Calculated properties

## LaNiRhSbP in P4/nmm, (101) surface, ending in La over NiP
r²SCAN results
work function: 3.09 eV

## hafnium zirconium oxide (HfZrO₄) in Pc, Al-for-Zr substitution (Al(Zr)), an ordered alloy
HSE results
transition level above valence band (0/-1): 1.02 eV
transition level below conduction band (0/-1): 4.56 eV

## intermetallic Sr₂Rh in Fm3̄m, (110) slab, terminated by Sr₂Rh over Sr₂Rh
r²SCAN results
tensile surface stress averaged over directions: 0.6 N/m

## intermetallic Y₃ScAl₈ in R3m, (011̄2) slab, terminated by 6 Al over YSc
r²SCAN results
work function: 4.41 eV

## InSiTe₃ in C2/m, Sb-for-Te substitution (Sb(Te)), site 8j at 0.24 0.17 0.74
HSE results
transition level above valence band (+1/-1): 0.45 eV
transition level below conduction band (+1/-1): 0.65 eV

## RbSb₂Po₄ in P1̄, Sb vacancy (V(Sb)), site 2i at 0.15 0.2 0.53, in the growth that favours it most
r2SCAN+rVV10 with HSE06 band edges results
remark: further charges may be stable
formation energy with Fermi level at valence band top (charge 0): 0.65 eV
formation energy with Fermi level at valence band top (charge -1): 0.66 eV
formation energy with Fermi level at valence band top (charge -3): 1.64 eV

## C in Fd3̄m, Al-N pair (Al(C)–N(C))
r²SCAN results
transition level above valence band (+1/0): -0.17 eV
transition level above valence band (0/-1): 3.99 eV
transition level above valence band (-1/-2): 4.61 eV

## LiYCu2P2 in P-3m1, (01-11) surface, ending in Cu over P
r²SCAN results
work function: 3.92 eV